{"compound": "MoCo₃Si₄", "space_group": "R3", "system": "-3% isotropic strain within the (10-10) plane", "method": "MACE-MPA-0 (machine-learned potential)", "volume [Å3/atom]": 11}
{"compound": "Ba4PtAu", "space_group": "C2/m", "method": "DFT (LDA)", "theoretical band-gap energy [eV]": 0.0}
{"compound": "C24H12Cl6", "space_group": "P-1", "method": "rVV10", "formation enthalpy [eV/atom]": 0.0}
{"compound": "ordered Mg₀.₅Cd₀.₂₅Zn₀.₂₅S", "space_group": "Cm", "system": "at 6 gigapascals", "method": "DFT-PBEsol", "volume [Å3/atom]": 20}
{"compound": "LuInO₃", "space_group": "R3c", "method": "DFT-PBEsol", "remark": "doubtful", "direction-averaged hole mass mh (harmonic mean) [m_e]": 1.504}
{"compound": "Ti6AuIn", "space_group": "Pm-3", "system": "at 1.5 GPa", "method": "hybrid DFT (HSE06)", "volume [Å3/atom]": 17}
{"compound": "AgCuZnGeTe₄", "space_group": "I-4", "system": "-2% isotropic strain within the (001) plane", "method": "SOGGA", "density of electronic states g(E) within roughly 0.2 eV on either side of the Fermi level [states/eV per atom]": 0.106, "strain-induced change in total energy [meV per atom]": 3.984, "average in-plane stress (σxx + σyy)/2 (tensile > 0) [GPa]": -1.153}
{"compound": "MnNi₆In", "space_group": "P4/mmm", "system": "lattice fixed to that of MnPd₆In", "method": "DFT-PBEsol", "net magnetization [μ_B/atom]": 0.8}